DFT results

Task: estimate the r²SCAN result for the (010) surface of Ca2GaAl2 [C2/m] (8.9 Å film).
Answer: N(E) within ~0.2 eV of EF 0.560 states/eV per atom

Task: estimate the HISS result for tetragonal Y2PdGa(110) [P4/mmm, tetragonal] (7.4 Å thick film) (remark: doubtful).
Answer: N(E) within ~0.2 eV of EF 0.694 states/eV per atom

Q: What does r²SCAN give for the (100) surface of TiSnSb [Fddd] (8.2 Å film)?
A: The N(E) within ~0.2 eV of EF is 0.738 states/eV per atom.

Task: estimate the r2SCAN+rVV10 result for monoclinic Sr2Ag2Ga [C2/c, monoclinic].
Answer: N(E) within ~0.2 eV of EF 0.572 states/eV per atom

Task: estimate the HSE06 result for rhombohedral TiTaCN(11-20) [R3m, rhombohedral] (9.2 Å thick film) (remark: doubtful).
Answer: N(E) within ~0.2 eV of EF 0.180 states/eV per atom

Task: estimate the r2SCAN+SOC result for cubic Y6Al2C(111) [Fm-3m, cubic] (5.5 Å thick film).
Answer: N(E) within ~0.2 eV of EF 1.235 states/eV per atom

Task: estimate the r2SCAN+SOC result for tetragonal BaIr2GaSn(100) [P4/nmm, tetragonal] (6.6 Å thick film).
Answer: N(E) within ~0.2 eV of EF 0.558 states/eV per atom

Task: estimate the BEEF-vdW result for Sc6RuGa2 [P-62m].
Answer: N(E) within ~0.2 eV of EF 1.179 states/eV per atom